Simulation summary

| Formula | Space group | Functional | Result |
|---|---|---|---|
| Ge3HfTi2O9 | P4/mmm | MACE-MPA-0 (machine-learned potential) | volume per atom 12.7 A^3/atom |
| sodium yttrium tetrafluoride | R-3m | DFT (LDA) | GH 37.89 GPa; VRH-averaged elastic modulus E 95.38 GPa; c11 154.2 GPa; c12 53.98 GPa; c13 35.02 GPa |
| Ag4NaI5 | C2/m | GFN1-xTB (tight binding) | volume per atom 29.2 A^3/atom |
| AlGa2InSb4 | Pmm2 | DFT-PBEsol | theoretical direct gap Eg,dir 0.146 eV |